Computed values

r2SCAN meta-GGA predicts that a Zn atom (bonded to 4 O; 2.37 Å from the defect) at interstitial H (charge -1; as H on metal; nearest metals Ga at 1.6 Å, Zn at 2.4 Å, Zn at 2.4 Å, Zn at 2.8 Å and In at 3.0 Å) in low-density a-InGaZnO4 model with ρ = 5.24 g·cm⁻³ (remark: not checked against measurements; a learned potential made the glass; usually not the lowest form at this charge; without the cell's charged background, about 0.2 eV higher per unit of positive charge; with the core hole its sign may differ) has an initial-state Zn 1s binding-energy shift (relative to its element's mean in the defect-free film) of -0.35 eV and an initial-state Zn 1s binding-energy shift (relative to the same atom without the defect) of -0.13 eV.